First-principles data

AlVC$_{2}$ [P6$_{3}$mc] | PET-OMat-S (machine-learned potential) | second-order elastic constant C$_{44}$ 68.53 GPa